Computed values

At the PET-OMAD-S (machine-learned potential) level, GeSnC (space group Ima2, #46) shows an average volume per atom of 17.7 Å³/atom. According to r2SCAN, Ba2Ru2O7 (space group Fd-3m, #227) has an average volume per atom of 13.8 Å³/atom. At the PBEsol level, Ti2WPt3 (space group P3m1, #156) (under an applied pressure of 6 GPa) shows an average volume per atom of 14.9 Å³/atom. At the HSE06 level, W2CoIrSi2 (space group R-3m, #166) shows an average volume per atom of 15.7 Å³/atom. According to PBEsol, SrZnSSe (space group R3m) has a lowest ω_opt(Γ) (< 0 if imaginary) of 54.11 cm-1, a mean electronic dielectric constant ε∞ of 7.474 and a long-wavelength index of refraction (isotropic average) of 2.734. At the PBEsol level, ordered PbS0.5Te0.5 (space group R3m, #160) (R3m atomic arrangement with 38% mixed pairs) shows an average volume per atom of 29.3 Å³/atom. According to MACE-MPA-0 (machine-learned potential), Ni2Ge (space group P4/nmm, #129) (-1% isotropic strain within the (001) plane) has a strain energy of 1.930 meV/atom and a mean in-plane stress σ∥ (positive = tensile) of -2.528 GPa. At the PBEsol level, KMnCl3 (space group Pm-3m, #221) (under an applied pressure of 4 GPa) shows an average volume per atom of 21.8 Å³/atom. At the r2SCAN+rVV10 level, TiZrVTe6 (space group Cm, #8) (+1.6% biaxial strain in (001), no Poisson relaxation) shows a DOS near EF (about ±0.2 eV) of 0.353 states/eV per atom, a spin polarisation near the Fermi level of 40.09 %, a largest single-site spin moment (m_max) of 1.899 Bohr magnetons, a strain energy of 3.354 meV/atom and a mean in-plane stress σ∥ (positive = tensile) of 1.130 GPa. At the r2SCAN level, NaLa2TaO6 (space group P2_1/c, #14) (+2.4% biaxial strain in (100), no Poisson relaxation) shows a calculated band gap of 4.50 eV. At the MACE-MPA-0 (machine-learned potential) level, FeNiSe2 (space group Pnnm) shows a bulk modulus B of 72 GPa. According to r2SCAN, Nb7Sn (space group I4/mmm, #139) (+2.4% isotropic strain within the (110) plane) has an average volume per atom of 18.8 Å³/atom.